DFT results

compound & symmetry & system & method & work function [eV] \\
\hline
La2NiAl4Ge2 & I4/mmm & (101) surface, 4.1 Å film & r²SCAN & 3.39 \\